1. cubic AlAs, Al_As, net spin 2 μB at charge 0 and 1 μB at charge -1: HSE06 + one-dimensional multiphonon theory (remark: from an extrapolated curve; other routes probably dominate; such values missed their lab check badly, and real capture can be far faster) σp(T = 150 K) for direct multiphonon capture of a hole at a defect of charge -1 8.9e-24 cm², σp(T = 450 K) for direct multiphonon capture of a hole at a defect of charge -1 3.3e-19 cm², Cp (300 K, direct multiphonon capture, defect charge q = -1 before capture) 7.2e-14 cm³/s, local Arrhenius activation energy of the cross-section for capturing a hole at charge -1, near 300 K 0.27 eV